RPBE//rev-vdW-DF2 predicts that Ni(dmap)2 adsorbed on Al/Ni-terminated NiAl(110) precovered with 1.8 dmap per nm² (1.64 nm² cell, dmap: 1-dimethylamino-2-propoxide) (remark: the same calculation in rev-vdW-DF2 missed its lab check on clean surfaces; the search may have missed a lower arrangement of the layer) has a ΔE_ads (negative for stable adsorption) of 0.56 eV.